Simulation summary

When Rh2Sb (Pnma) is calculated with r²SCAN+rVV10, the mean E_vac for a set of vacancies is 1.04 eV.
We ran DFT (r2SCAN) on NaYSi4 (I-4m2) and found that its mean E_vac for a set of vacancies is 0.78 eV.
When Hf2MnSi2 (P4/mbm) is calculated with DFT (r2SCAN), the mean E_vac for a set of vacancies is 2.48 eV.
When Gd2Zn (I4/mmm) is calculated with DFT (r2SCAN), the mean E_vac for a set of vacancies is 1.64 eV.